formula, system, theory, remark, C_Q (e²qQ/h) of ¹⁷O [MHz]
amorphous In-Ga-Zn oxide (In:Ga:Zn = 10:1:1), "O atom (bonded to 4 In and 1 Zn; to 3 In without the defect; 3.55 Å from the defect) at an O vacancy holding one H (charge -1; as H on metal; the missing O was bonded to 2 In and 1 Ga; nearest metals In at 1.6 Å, In at 2.1 Å, Ga at 2.4 Å, Zn at 3.6 Å and In at 3.9 Å)", HSE06 on r2SCAN geometries, "such values missed their lab check; a learned potential made the glass; it may ionize in a larger cell; metals trap two of the electrons, and in HSE06 such forms are almost never as stable as charge +1", 4.20